Within r2SCAN, YRhTe (yttrium rhodium telluride) (F$\bar{4}$3m) is found to have a volume of 22.9 Å³ per atom.
Within r2SCAN, Ga$_{2}$OF$_{4}$ (P$\bar{3}$c1) is found to have a volume of 11.2 Å³ per atom.
CuInHfSe$_{3}$ (copper indium hafnium selenide) (Cmcm) was studied in r²SCAN+rVV10, where its volume equals 22.6 Å³ per atom.
Within r2SCAN, Sc2SnS5 (Imm2) is found to have a volume of 23.1 Å³ per atom.